DFT results

Y randomly substituted for Al in YAl$_{3}$ (P6$_{3}$/mmc, hexagonal) (6.2 defects per 100 lattice sites, i.e. 8% of the Al sublattice) was studied in DFT-PBEsol, where its root mean square deviation (RMSD) of atomic positions from the lattice sites equals 0.16 Å and its largest eigenvalue of the strain tensor relative to the volume-matched perfect crystal, in any cell, accurate to within 2 points equals 1.7 %.
Within DFT-PBEsol, Ni randomly substituted for Si in Ni$_{2}$Si (dinickel silicide) (Pnma, orthorhombic) (defect site fraction 12.0/100 overall, 36% on Si sites, spin-polarized with FM initial guess) (remark: a cell changed shape, which a film might not allow) is found to have a root mean square deviation (RMSD) of atomic positions from the lattice sites of 0.30 Å and a largest eigenvalue of the strain tensor relative to the volume-matched perfect crystal, in any cell, accurate to within 2 points of 3.8 %.
Within DFT-PBEsol, P randomly substituted for Al in NiAl (nickel monoaluminide) (Pm$\bar{3}$m, cubic) (6.1 defects per 100 lattice sites, i.e. 12% of the Al sublattice) is found to have a root mean square deviation (RMSD) of atomic positions from the lattice sites of 0.13 Å and a largest eigenvalue of the strain tensor relative to the volume-matched perfect crystal, in any cell, accurate to within 2 points of 0.5 %.
Within DFT-PBEsol, F randomly substituted for Ir in AlIr (Pm$\bar{3}$m, cubic) (11.8 defects per 100 lattice sites, i.e. 24% of the Ir sublattice) (remark: the lattice partly rebuilt itself on relaxing; not fully relaxed) is found to have a root mean square deviation (RMSD) of atomic positions from the lattice sites of 0.46 Å and a largest eigenvalue of the strain tensor relative to the volume-matched perfect crystal, in any cell, accurate to within 2 points of 1.0 %.